Calculated properties

CoCl$_2$·2H$_2$O [C2/m, No. 12] by r2SCAN+U+rVV10 => Néel point 12 K, MFA critical temperature T$_c$ 24 K, Curie–Weiss temperature 9.6 K, energy width of the spin-wave spectrum 8.4 meV, spin-wave velocity v$_{sw}$ (maximum) 0.95 km s⁻¹, lowest magnon velocity 0.42 km s⁻¹; vs observed: Néel temperature 17.5 K (deuterated)